Ga2O3 (amorphous), O atom (neighbours Ga at 1.78 Å (which has 4 O), Ga at 1.82 Å (4 O); 2.53 Å from the defect) at interstitial H (charge -1; as H on metal; nearest metals Ga at 1.6 Å, Ga at 2.2 Å, Ga at 2.5 Å, Ga at 2.6 Å and Ga at 3.2 Å); HSE06 ΔSCF on r2SCAN geometries (remark: not checked against measurements; a learned potential made the glass; usually not the lowest form at this charge; includes a lasting rearrangement of the glass; without the cell's charged background, about 0.2 eV higher per unit of positive charge); O 1s core-level binding energy shift relative to the O average in the defect-free film: -0.99 eV
Cr-substituted m-phase HfO2 (P21/c) with a Cr cation fraction of 18.8% and a compensating O-vacancy fraction of 4.69%, unstressed, disorder represented by a single Hf26Cr6O61 quasirandom cell; r2SCAN+rVV10; mean Born charge of chromium: 3.22 e; mean Born charge of hafnium: 5.15 e; mean Born charge of oxygen: -2.51 e